First-principles data

Within DFT (PBEsol), tetragonal Tl<sub>2</sub>SCl<sub>4</sub>Br<sub>2</sub> [I4/mmm, no. 139] is found to have a lowest zone-center optical phonon frequency (negative if imaginary) of 15.41 cm⁻¹, a mean clamped-ion dielectric constant of 5.788 and a n<sub>∞</sub> (orientational average) of 2.406.
Within HSE12s, tetragonal MgGa<sub>2</sub>Te<sub>4</sub> [I422, no. 97] is found to have a theoretical bandgap energy of 0.15 eV.
Within r2SCAN meta-GGA, triclinic C<sub>3</sub>H<sub>6</sub>N<sub>8</sub> [P-1, no. 2] (pressurized to 0.5 GPa) (remark: doubtful) is found to have a CBM effective mass of 4.05 m_e.
Within DFT (PBEsol), tetragonal NdIrAs [I4<sub>1</sub>md, no. 109] (constrained to the NdIrP lattice) is found to have a mean distance to the closest neighbouring atom of 2.577 Å and a ⟨d<sub>NN</sub>⟩ (As site, 3-fold coordination) of 2.340 Å.
Within r2SCAN meta-GGA, Cs2BaCdAs2 [Pccm] is found to have an energy relative to the ordered P-4m2 structure of -8.135 meV/atom.
Within DFT-LDA, rhombohedral SnIrF<sub>6</sub> [R-3, no. 148] is found to have a theoretical bandgap energy of 0.00 eV.
Within PBEsol+DMFT, rhombohedral Sc<sub>4</sub>PdPt<sub>3</sub> [R-3m, no. 166] (constrained to the Sc<sub>4</sub>PdNi<sub>3</sub> lattice) is found to have a theoretical bandgap energy of 0.00 eV.
Within r2SCAN meta-GGA, delta-TaN (remark: doubtful) is found to have a Fermi velocity averaged over the Fermi surface of 9.870 10⁵ m/s.
delafossite AgInO2 [R-3m] (+1.2% shear strain between [11-20] and [0001]) was studied in r2SCAN meta-GGA, where its mean distance to the closest neighbouring atom equals 2.108 Å, its shortest bond length from Ag to its first coordination sphere equals 2.082 Å and its longest Ag–X distance (X = first-shell neighbor) equals 2.082 Å.
Within DFT (PBEsol), orthorhombic VAu<sub>2</sub> [Cmcm, no. 63] (uniaxial [100] strain of -4.5%) is found to have a net spin moment of 0.00 Bohr magnetons per atom.
MgCd2HgS4 [P3m1] was studied in PET-OMat-S (machine-learned potential), where its E<sub>form</sub> equals -0.70 eV/atom.
uranium iron boride (UFe3B2) [P6/mmm] (under biaxial strain of +4.5% in the (0001) plane, other dimensions fixed) was studied in DFT (PBEsol) (remark: without LO-TO splitting), where its highest phonon wavenumber at q = 0 (without LO–TO splitting) equals 623 cm⁻¹.